- AuPt3ZrLu (space group Cm, monoclinic): DFT (PBE) average distance from Au to its 10 nearest neighbors 2.921 Å, average distance from Pt to its 10 nearest neighbors 2.932 Å